Simulation summary

We ran HSE on scandium substituting for lanthanum in hexagonal lanthanum oxide (charge +1, spin 1/2, about Cs symmetry, nucleus: Sc with 4 O at 1.99 to 2.02 Å, part of the defect, 3.15 Å from the atom with the most spin) and found that its net spin on the atom (in its Voronoi cell) is -0.008 electrons, its net s spin on the atom (in its PAW sphere) is -0.001 electrons, its net p spin on the atom (in its PAW sphere) is -0.001 electrons and its net d spin on the atom (in its PAW sphere) is -0.007 electrons.